Calculated properties

| crystal | case | functional | result |
|---|---|---|---|
| pair of neutral H and Sr atoms in vacuum | lowest electronic state found, positive when Sr carries the partial positive charge | scalar-relativistic r2SCAN | dipole moment μ at an interatomic distance of 0.05 Å 0.40 D; dipole moment μ at an interatomic distance of 0.07 Å 0.35 D; dipole moment μ at an interatomic distance of 0.1 Å 0.32 D; dipole moment μ at an interatomic distance of 0.125 Å 0.30 D; dipole moment μ at an interatomic distance of 0.15 Å 0.29 D; dipole moment μ at an interatomic distance of 0.2 Å 0.32 D |
| pair of neutral S and Ga atoms in vacuum | lowest electronic state found, positive when Ga carries the partial positive charge | scalar-relativistic r2SCAN | dipole moment μ at an interatomic distance of 0.2 Å 0.16 D; dipole moment μ at an interatomic distance of 0.25 Å -0.19 D; dipole moment μ at an interatomic distance of 0.3 Å -5.08 D; dipole moment μ at an interatomic distance of 0.35 Å -1.06 D; dipole moment μ at an interatomic distance of 0.4 Å -2.81 D; dipole moment μ at an interatomic distance of 0.45 Å -1.61 D |
| an isolated pair of neutral Cl and Ag atoms | lowest electronic state found, positive if the Ag end is positive | scalar-relativistic r2SCAN | dipole moment μ at an interatomic distance of 0.6 Å 0.34 D; dipole moment μ at an interatomic distance of 0.7 Å -2.45 D; dipole moment μ at an interatomic distance of 0.8 Å -0.70 D; dipole moment μ at an interatomic distance of 0.9 Å 0.43 D; dipole moment μ at an interatomic distance of 1 Å 1.14 D; dipole moment μ at an interatomic distance of 1.1 Å 1.64 D |
| an isolated pair of neutral Cs and Ir atoms | lowest electronic state found, positive if the Ir end is positive | scalar-relativistic r2SCAN | dipole moment μ at an interatomic distance of 0.4 Å -3.71 D; dipole moment μ at an interatomic distance of 0.45 Å -4.81 D; dipole moment μ at an interatomic distance of 0.5 Å -2.16 D; dipole moment μ at an interatomic distance of 0.6 Å -2.67 D; dipole moment μ at an interatomic distance of 0.7 Å -3.85 D; dipole moment μ at an interatomic distance of 0.8 Å -0.07 D |